AB-type thermal ALD of Mo on the Mo(321) substrate (A = Mo(N(CH3)2)4, B = Al(CH3)3), doses: 10 Pa for 2 s then 100 Pa for 10 s, with 5 s purges; a mean-field microkinetic model on r2SCAN+rVV10//rev-vdW-DF2 (worse than guessing on published processes) (remark: this model missed its lab check; every site acts as a step edge in the model; the model has no sink for the precursor's carbon, so any that stays limits growth; saturation is unsure, as dense layers rebuild the surface; no growth of Mo, with solid C favoured; that may be false, as this functional puts deposition too far uphill; not yet steady); net GPC (Mo, 100 °C) 0.00 atoms/nm²; net GPC (Mo, 400 °C) 0.00 atoms/nm²
metal-to-metal interface of bcc W(110) with an interfacial O dose of 28.2 × 10¹⁴ at/cm², from bottom to top, no twist between close-packed directions; LAK + Landauer transport (remark: the same calculation in r2SCAN missed its lab check on sharp joins of pure metals; an idealized interface; a lower structure may exist); resistance-area product 106 fΩ m²; average electron reflection coefficient 98.7 %; area-normalised Landauer conductance, G/A 0.009285 ×10¹⁵ S/m²
Si(111):H (one H per top Si atom) after 5.2 nm⁻² of the H is displaced by Br, removal of one surface atom as SiBr4(g), simulation cell with a 1.15 nm² cross-section parallel to the surface; rev-vdW-DF2//r2SCAN+rVV10 (remark: not checked against measurements; an upper bound); removal energy at the easiest site found, with any ligands taken from the surface 6.64 eV
beta1-NiZn, DFT-r2SCAN optimised crystal structure; r²SCAN; average carrier speed at the Fermi level 8.37 ×10⁵ m/s
cyclo-[CH2CHCHCHCHCH] on Al-terminated RuAl(100); rev-vdW-DF2 (remark: this method missed its lab check); formation energy relative to CH4(g) and H2(g) 5.13 eV
reaction Si(SiH3)2(OH)-SiH3 + H2F3⁻ (Si-Si cleavage, aqueous, Si cluster model), 3 extra explicit H2O, [etchant] = 1 M, associative alternative to the lowest pathway found; LC-ωPBE-D3(BJ)/SMD//B3LYP-D4 (remark: this method missed its lab check); activation free energy at 25 °C (largest rise from the reactants or any earlier minimum) 110.7 kJ mol⁻¹
vacant O site near the boundary between non-crystalline HfO2 and non-crystalline InGa3Zn2O8, a-HfO2 side, 0.9 Å from interface 2, local coordination 2 Hf + 1 Zn; r²SCAN (remark: one site in one model; one charge is only metastable; not converged with the cell's size; the same calculation in HSE06 missed its lab check); Fermi level above the amorphous InGa3Zn2O8 VBM at which charge states +1 and 0 have equal formation energy 2.01 eV
SiCl2CH2CHCH2(ads) → CH2CHCH2(ads) + SiCl2(ads) on CoSi2(111) with Si termination; harmonic transition-state theory on r2SCAN+rVV10//rev-vdW-DF2 (remark: the same calculation in rev-vdW-DF2 missed its lab check on barriers); log10 k_fwd (s⁻¹) at 200 °C 5.3; log10 k_fwd (s⁻¹) at 300 °C 6.9; log10 k_fwd (s⁻¹) at 400 °C 7.9; lg(k_rev/s⁻¹) at 300 °C, site-normalised, unit coverages 7.6
Cu(111) (clean surface), reaction Hf(NMe2)4 → Hf(NMe2)3* + NMe2* (Hf(NMe2)4 = tetrakis(dimethylamido)hafnium) at a full inhibitor layer of iodoethane (bound by EtI → C2H5* + I*; 2.7 per nm²), less one molecule per cell,, 1.48 nm² surface unit cell, gas-phase pressure of 10 Pa; transition-state theory on r2SCAN+rVV10 (remark: not checked against measurements; the inhibitors move aside, over an unknown barrier; the product can fall back, so it assumes a further step that takes 1 s; with estimated vibrations); base-10 logarithm of the per-site net rate in s⁻¹ at 150 °C, assuming no competing reactions -18.9; base-10 logarithm of the per-site net rate in s⁻¹ at 250 °C, assuming no competing reactions -18.8; base-10 logarithm of the per-site net rate in s⁻¹ at 350 °C, assuming no competing reactions -18.8
amorphous oxide with a metal composition of In:Ga:Zn = 1:4:1, In atom (neighbours O at 2.05, 2.10, 2.13, 2.18 and 2.18 Å; nearest metal Zn at 3.05 Å; 4.47 Å from the defect) at an O vacancy (charge +1; the missing O was bonded to 1 In and 2 Ga; nearest metals In at 1.4 Å, Ga at 1.8 Å, Ga at 3.2 Å, Ga at 3.3 Å and Ga at 3.4 Å); LAK on r2SCAN geometries (remark: a learned potential made the glass; this form is never the stable one in HSE06); s-channel spin population in the atom's projector augmented-wave sphere 0.001 electrons; atomic p spin population (PAW sphere) 0.002 electrons; d-projected spin population within the atomic PAW sphere 0.001 electrons
gaseous tert-butylamine (tBuNH2), N atom (bonded to 2 H and C), single molecule in vacuum; r2SCAN+rVV10; nitrogen–hydrogen bond length 1.02 angstrom; nitrogen–carbon bond length 1.47 angstrom
IGZO [#160], substitutional sodium impurity at the zinc site (NaZn); HSE06 (remark: a lower state may be missing; not checked against measurements); ZPL (e⁻ capture at q = 0) 2.40 eV; lattice relaxation energy for electron capture by the 0 charge state 1.14 eV; mean phonon energy E_ph for capture of an electron by the 0 charge state 47 meV; lower bound on the Huang–Rhys factor S for electron capture in charge state 0 24.3; classical electron capture barrier for charge state 0 0.34 eV; photoluminescence peak energy for radiative recombination of a conduction-band electron with the defect in charge state 0 1.26 eV
PCl3 bound to hydroxylated monoclinic HfO2(-111), areal OH densities: terminal 2.3/nm², bridging 2.3/nm², non-dissociative adsorption, θ = 0.76 nm⁻²; HSE06-D3//r2SCAN+rVV10 (remark: not checked against measurements; at best metastable, as a reacted form is lower in r2SCAN+rVV10); adsorption energy (negative if bound) -0.99 eV
rutile germanium oxide, substitutional tungsten impurity at the germanium site (WGe), lowest-energy structure taken separately for each charge; HSE06 (remark: the supercell may bias an open shell's anisotropy; not checked against measurements); lowest principal value of the force dipole tensor at defect charge q = 0 (positive when it dilates the crystal) 8.2 eV; second-largest principal component of the elastic dipole tensor for charge state 0 (positive if the defect expands the lattice) 10.8 eV; elastic dipole tensor, max. principal value (q = 0, > 0 for expansion) 18.2 eV
sublimation 1/2 Ga2(OSiMe3)2H4(s) → GaC3H11OSi(g), molecular solid in C2/c, primitive cell of 2 formula units, assumed to pack like the corresponding aluminum compound; r2SCAN+rVV10//rev-vdW-DF2 (remark: the same calculation in rev-vdW-DF2 missed its lab check on differences between like compounds); vibrationless sublimation energy Δ_subE at 0 K 147.1 kJ mol⁻¹; subl. enthalpy (298 K, ΔE_static − 2RT approximation) 142.1 kJ mol⁻¹
gaseous HfF4(NMe3)⁺, doublet, in loosely held pieces, cation of: tetrafluoro(trimethylamine)hafnium; ωB97X-D3(BJ); shortest d(Hf–F) 1.889 angstrom; distance between Hf and N 4.289 angstrom
alpha-quartz silicon(IV) oxide, carbon–carbon complex (CSi–CSi), charge +1, C1 symmetry, local vibrational mode: the 3rd highest of 5; PBEsol at r2SCAN's lattice (remark: its lab check passed, but had no case like this); harmonic wavenumber 1485 cm⁻¹
interstitial O in amorphous In-Zn oxide (In:Zn = 2:1), at a site where it rests at charge 0 as a peroxide ion, with O bonded to Zn at 1.96 Å, In at 2.20 Å, In at 2.56 Å, and O bonded to Zn at 2.03 Å, In at 2.23 Å; DD-PBE0 (remark: a learned potential made the glass; not checked against measurements, and a related check on crystals missed; one site in one model); trap depth E_c − E_t (0/−2) 0.69 eV; trap level E_t − E_v (0/−2) 1.77 eV
surface decomposition of CHCHCHCHCH* to CHCHCCHCH* + H* on the Si termination of NiSi2(111); optB88-vdW//rev-vdW-DF2 (remark: the same calculation in rev-vdW-DF2 missed its lab check); reaction barrier measured from the adsorbed reactant 1.09 eV
initially bare a-Al2O3 with 9.9 HF adsorbed per nm², simulation cell with a 1.11 nm² cross-section parallel to the surface; RPBE//r2SCAN+rVV10 (remark: a rebuilt layer, which a real surface needn't reach; one patch of a glass that a learned potential made; the slab may be too thin); ΔV_vac relative to the unmodified surface, referenced to the bulk-like potential in the slab interior 0.12 eV
wet-chemical Ge-Si bond oxidation in SiGe (Ge(SiH3)(OH)2-SiH3 cluster) by aqueous H2O2 containing HF, microsolvated by 3 additional waters, 1 M etchant with its components preassociated, oxidation via a stepwise route; LC-ωPBE-D3(BJ)/SMD//B3LYP-D4 (remark: this method missed its lab check; ωB97M-V's barriers for Ge and SiGe are far above those from measured etch rates); activation free energy at 25 °C (largest rise from the reactants or any earlier minimum) 96.3 kJ mol⁻¹; log10 of the reaction rate per bond in 1/s from the Eyring equation at 25 °C with the preassociated etchant complex at 1 M -4.1
gas-phase reaction Ru(CH3)Cp(CO)2 → Ru(CH3)Cp(CO) + CO; RPBE//PBE0-D3(BJ) (remark: the same calculation in ωB97M-V missed its lab check); ΔH_298K of reaction 195.0 kJ mol⁻¹
gaseous SnClBr, name: bromochlorotin; ωB97M-V without VV10//ωB97X-D3(BJ) (remark: not checked against measurements); static electronic polarizability (α_xx + α_yy + α_zz)/3 11.7 Å3
the aqueous conversion of [SiO(C6H4O2)(OH)2]²⁻ (tetrahedral, singlet, ligand bound by 1 phenolic O) to [Si(C6H4O2)(OH)4]²⁻ (trigonal bipyramidal, singlet, ligand bound by 1 phenolic O), balanced by liquid water; ligand, in any protonation state: catecholate; ωB97M-V/SMD//B3LYP-D4 with 12 explicit outer waters and a learned potential's vibrations (remark: not checked against measurements; unsure by about 10 kJ/mol); ΔG⦵ at 25 °C 27.0 kJ mol⁻¹